Simulation summary

BaCaLaNbO6 (Cm) by HSE06 -> calculated band gap E$_g$ 4.93 eV
LaCuIn$_2$Si (#44) by HISS -> calculated band gap E$_g$ 0.00 eV